DFT results

With r2SCAN molecular dynamics, we obtain for the recoil ejection of Si(NH3) from the surface of β-Si$_{3}$N$_{4}$(0001) with surface densities of 6.0 nm⁻² NH$_{2}$ and 6.0 nm⁻² NH, further modified by 0.7 nm⁻² of added HCl (E$_{recoil}$ = 33.18 eV applied to Si(NH$_{3}$) as a whole along the outward surface normal, 3 Si-N surface bonds, Si 2.70 Å below the topmost atom, 1.50 nm² cell, 0 K, single trajectory, desorbing fragment = kicked atoms and any ligands dragged along, minus those lost) a greatest force pulling the departing fragment back of 10.07 eV/Å and a height gained by the departing fragment at the maximum pull-back force of 1.18 Å.

Calculations on the recoil ejection of Si(OH)2 from the surface of initially bare α-quartz SiO2(0001), closed by siloxane bridges, then modified (added HF: 4.9 per nm²) (kick along the outward normal to the group Si(OH)2 as a whole, which has 2 Si-O bonds to the surface and whose Si lies 1.32 Å below the highest atom, 1.44 nm² cell at 0 K, one trajectory after a recoil of 19.47 eV, the departing fragment being the kicked atoms with any ligands that hung on them, less any that have broken away) with r2SCAN molecular dynamics yield a greatest force pulling the departing fragment back of 8.92 eV/Å and a height gained by the departing fragment at the maximum pull-back force of 0.85 Å.

Calculations on the recoil ejection of Ga from the surface of GaN(0001) with 0.75 ML Cl (three per four top-layer Ga atoms) (kick along the outward normal to the Ga atom, which has 3 Ga-N and 2 Ga-Cl bonds to the surface and lies 2.12 Å below the highest atom, 1.05 nm² cell at 0 K, one trajectory after a recoil of 7.093 eV, the departing fragment being the kicked atoms with any ligands that hung on them, less any that have broken away) with r2SCAN molecular dynamics (remark: may be off, as the trajectory didn't conserve energy well) yield a greatest force pulling the departing fragment back of 5.91 eV/Å and a height gained by the departing fragment at the maximum pull-back force of 1.02 Å.

With r2SCAN molecular dynamics, we obtain for the recoil ejection of AlF from the surface of OH-terminated a-Al$_{2}$O$_{3}$, reconstructed, with 5.4 F/nm² substituted for OH (21.57 eV recoil along the outward surface normal applied to AlF as a unit, bridging ligands included, 3 Al-O and 1 F-Al surface bonds, Al 2.24 Å beneath the topmost atom, 1.11 nm² supercell, T = 0 K, single MD trajectory, fragment taken as the kicked atoms with any ligands carried along, less any that detached) (remark: a learned potential made the glass) a greatest force pulling the departing fragment back of 7.68 eV/Å and a height gained by the departing fragment at the maximum pull-back force of 3.50 Å.

Calculations on the recoil ejection of AlCl from the surface of initially bare Al(111), then modified (added Cl: 14.5 per nm²) (kick along the outward normal to the group fragment of 1 Al and 1 Cl as a whole with ligands that it shared with its neighbours, which has 8 Al-Al and 1 Cl-Al bonds to the surface and whose Al lies 5.68 Å below the highest atom, 0.83 nm² cell at 0 K, one trajectory after a recoil of 11.31 eV, the departing fragment being the kicked atoms with any ligands that hung on them, less any that have broken away) with r2SCAN molecular dynamics yield a greatest force pulling the departing fragment back of 6.26 eV/Å and a height gained by the departing fragment at the maximum pull-back force of 1.78 Å.